DFT results

PET-MAD-S 1.6 (machine-learned potential) gives trigonal TlPbGaF6 (No. 143) a frequency of the lowest Γ-point optical mode (negative values denote imaginary frequencies) of 56.40 cm⁻¹.

DFT (PBEsol) predicts that monoclinic YCuAl (No. 12) has a speed of sound (longitudinal, polycrystalline) of 5.244 km s⁻¹, an aggregate shear-wave velocity VS of 2.869 km s⁻¹ and an elastic Debye temperature θD of 358.3 K.

DFT (PBEsol) gives In3Al2P2Sb3 (R3m) a frequency of the lowest Γ-point optical mode (negative values denote imaginary frequencies) of 25.71 cm⁻¹.

MACE-MPA-0 (machine-learned potential) predicts that orthorhombic ordered PbS0.6Se0.4 (No. 71) has a ΔHf of -0.55 eV per atom.

DFT-LDA gives HfTa3CN3 (Pm-3m) a VRH Poisson's ratio of 0.284, a speed of sound (longitudinal, polycrystalline) of 6.277 km s⁻¹, an aggregate shear-wave velocity VS of 3.450 km s⁻¹ and an elastic Debye temperature θD of 520.6 K.

r2SCAN meta-GGA gives rhombohedral PbSi3Ge4 (No. 160) (-0.75% biaxial strain in the (0001) plane) a DOS within ~0.2 eV of EF of 0.127 states/eV per atom, a strain energy of 1.275 meV/atom and an average in-plane stress (tensile positive) of -1.081 GPa.

WC predicts that CaHOF (R3m) (+0.8% biaxial strain in the (0001) plane) has a volume of 13.5 Å^3/atom.

HSE06+D3(BJ) gives Hf2SnSe6 (R-3) a volume of 24.3 Å^3/atom.

Stillinger-Weber (force field) gives rhombohedral CdZn4S4Te (No. 160) a volume of 22.6 Å^3/atom.

HSE06 hybrid DFT predicts that trigonal LaY2NC2 (No. 164) has a calculated band-gap energy of 0.00 eV.

r2SCAN meta-GGA predicts that tetragonal GaAl2N3 (No. 139) (+0.8% biaxial strain in the (001) plane) has a volume of 8.7 Å^3/atom.

DD-r2SCANH gives monoclinic PbGe2Cl6 (No. 12) a calculated direct gap Eg,dir of 5.245 eV.

TASK gives K2SnTeO6 (R3) a CBM effective mass of 0.67 m_e.

DFT (PBEsol) gives orthorhombic Mg2CdHgS2Se2 (No. 25) (-1.5% biaxial strain in the (010) plane) (remark: doubtful) an ε(0) of 10.2.

DD-RSH-CAM predicts that monoclinic RbNaI2O6 (No. 6) has a calculated band-gap energy of 4.52 eV.

DFT-LDA gives cubic Zr3AlC (No. 221) a frequency of the lowest Γ-point optical mode (negative values denote imaginary frequencies) of 178.6 cm⁻¹.